Calculated properties

Q: What does vdW-DF-cx give for a neutral vacancy on the aluminum sublattice (8-fold site) in IrCu4Al5 intermetallic (No. 83) (30-atom cell, from the pure elements) (remark: doubtful: it includes the strain energy of another functional's geometry)?
A: The E_form is 0.71 eV.

Task: estimate the r2SCAN result for a neutral vacancy on the nitrogen sublattice (site 2 of 2) in boron nitride (BN) (No. 187) (36-atom cell, B-rich) (remark: doubtful: it includes the strain energy of another functional's geometry).
Answer: E_form 5.65 eV

Task: estimate the MACE-MPA-0 (machine-learned potential) result for a neutral vacancy on the silver sublattice in RuNi2AgAl4 intermetallic (No. 123) (32-atom cell, from the pure elements).
Answer: E_form 0.05 eV

Q: What does MACE-MPA-0+D3(BJ) (machine-learned potential) give for a neutral vacancy on the indium sublattice in indium monoarsenide (InAs) (32-atom cell, As-rich)?
A: The E_form is 1.50 eV.

Q: What does PBE give for a neutral Zn vacancy in ZnO (Immm) (under -1% of biaxial strain in the (110) plane, 32-atom cell, O-rich)?
A: The E_form is 1.08 eV.

Q: What does PBEsol give for a neutral vacancy on the titanium sublattice in zirconium titanium nitride (Zr3TiN4) (No. 221) (32-atom cell, from the pure elements)?
A: The E_form is 2.59 eV.

Task: estimate the rev-vdW-DF2 result for a neutral vacancy on the tungsten sublattice (site 3 of 4) in W4Se7Te (No. 156) (36-atom cell, from the pure elements) (remark: doubtful: it includes the strain energy of another functional's geometry).
Answer: E_form 3.16 eV

Task: estimate the LDA result for a neutral vacancy on the germanium sublattice in A15-type V3Ge (32-atom cell, V-rich).
Answer: E_form 3.41 eV

Task: estimate the PET-OMat-S (machine-learned potential) result for a neutral Si vacancy (6-fold site) in PdNi3Ge2Si2 (Pm) (32-atom cell, from the pure elements).
Answer: E_form 1.54 eV

Q: What does MACE-MPA-0 (machine-learned potential) give for a neutral tin-on-germanium antisite in Si2GeSn (No. 156) (36-atom cell, from the pure elements)?
A: The E_form is 0.13 eV.

Q: What does PBEsol give for a neutral vacancy on the cadmium sublattice (site 5 of 5) in Cd5Zn2SSe6 (No. 160) (42-atom cell, from the pure elements)?
A: The E_form is 3.15 eV.

Task: estimate the PET-MAD-S 1.6 (machine-learned potential) result for a neutral vacancy on the titanium sublattice (site 2 of 3) in Ti5NbRu6 intermetallic (No. 139) (24-atom cell, from the pure elements).
Answer: E_form 3.45 eV

Task: estimate the PBEsol result for a neutral H interstitial in 2H-CuInO2 (P63/mmc) (32-atom cell, from the pure elements).
Answer: E_form 0.53 eV

Task: estimate the PBEsol result for a neutral vacancy on the indium sublattice (site 2 of 5) in In5NP2As2 (No. 8) (30-atom cell, from the pure elements).
Answer: E_form 2.83 eV

Q: What does PBE give for a neutral vacancy on the sulfur sublattice (next to 2 Nb and 1 Re) in a sheet of niobium molybdenum rhenium sulfide (NbMoReS6) (27-atom cell, from the pure elements)?
A: The E_form is 2.49 eV.

Task: estimate the PET-MAD-S 1.6 (machine-learned potential) result for a neutral vacancy on the tungsten sublattice (next to 1 Ge and 9 Si) in W3GeSi5 (No. 42) (27-atom cell, from the pure elements).
Answer: E_form 3.38 eV